Simulation summary

Calculations on Cu2CdSiS4 (C2) with r2SCAN meta-GGA yield a density of 4.281 g/cm³ and a mean distance to the nearest neighbour of 2.239 Å. In experiments on Cu2CdSiS4 (orthorhombic, Pmn21), the density is 4.27 g/cm³ (X-ray density).
With DFT (PBEsol), we obtain for Ba2CaReO6 (I4/m) a density of 6.902 g/cm³.
With rVV10, we obtain for C10H12N2Se4 (P-1) a density of 2.366 g/cm³, a mean distance to the nearest neighbour of 1.233 Å, a lattice constant a of 5.796 Å, a lattice constant b of 7.614 Å, a lattice constant c of 8.281 Å and a mean distance from the Se site to its first shell of neighbours of 1.931 Å.
Calculations on Y4SnPTe2 (P2/m) with DFT (PBEsol) yield a density of 5.874 g/cm³, a mean distance to the nearest neighbour of 2.922 Å, a lattice constant a of 7.322 Å, a lattice constant b of 4.199 Å, a lattice constant c of 7.401 Å and a β of the conventional cell of 109.1 °.
With HSE06+D3, we obtain for LiYO2 (P4/nmm) a density of 4.385 g/cm³, a mean distance to the nearest neighbour of 2.054 Å, a lattice constant a of 3.306 Å, a lattice constant c of 8.860 Å and a mean distance from the Y site to its first shell of neighbours of 2.002 Å. When LiYO2 (phase not stated) is measured, the density is 4.12 g/cm³.
With r2SCAN+D3(BJ), we obtain for VW2S6 (Cm) a density of 6.438 g/cm³, a mean distance to the nearest neighbour of 2.370 Å, a lattice constant a of 12.16 Å, a lattice constant b of 3.172 Å, a lattice constant c of 9.481 Å and a β of the conventional cell of 120.5 °.
Calculations on LaAu (P63/mmc) with r2SCAN meta-GGA yield a density of 9.177 g/cm³, a mean distance to the nearest neighbour of 3.121 Å, a lattice constant a of 4.407 Å, a lattice constant c of 7.227 Å and a mean distance from the Au site to its 8 nearest neighbours of 3.244 Å.
Calculations on SnVS2Se2 (P-3m1) with rVV10 yield a density of 4.823 g/cm³, a mean distance to the nearest neighbour of 2.580 Å, a lattice constant a of 3.621 Å, a lattice constant c of 11.88 Å and a mean distance from the Sn site to its 6 nearest neighbours of 2.593 Å.